Q: What does DFT-HSE06 give for Zn on the Pt site in LaPtAl in Pnma, No. 62 (1 out of 8) (remark: doubtful: it includes the strain energy of another functional's geometry)?
A: The ΔE_sub is 2.6 eV.

Task: estimate the DFT-PBEsol result for S on the As site (site 3 of 6) in In2GaAs3 in Pm, No. 6 (1 out of 12) (remark: doubtful).
Answer: ΔE_sub -0.3 eV

Q: What does DFT-HSE06 give for S on the P site (7-fold site) in Na6WP4 in P63mc, No. 186 (1 out of 16) (remark: doubtful: it includes the strain energy of another functional's geometry)?
A: The ΔE_sub is -0.7 eV.

Q: What does DFT-r2SCAN give for Bi substituting for Te in Cd2HgSe2Te in Imm2 (1 in 5)?
A: The ΔE_sub is 1.8 eV.

Q: What does HSE06+D3(BJ) give for Nb on the Zr site (site 2 of 2) in Zr2WMoS8 in Pm, No. 6 (1 out of 8) (remark: doubtful: it includes the strain energy of another functional's geometry)?
A: The ΔE_sub is 0.6 eV.

Q: What does DFT-r2SCAN give for C on the B site in HfV2B6 in P-31m, No. 162 (1 out of 18)?
A: The ΔE_sub is 1.9 eV.

Q: What does MACE-MPA-0 (machine-learned potential) give for Sc on the Ti site in brannerite-type UTi2O6 (1 out of 8)?
A: The ΔE_sub is -1.4 eV.

Q: What does DFT (LDA) give for Mg substituting for In in Au2InAl3 in P-4m2 (1 in 4) (remark: doubtful: it includes the strain energy of another functional's geometry)?
A: The ΔE_sub is -0.5 eV.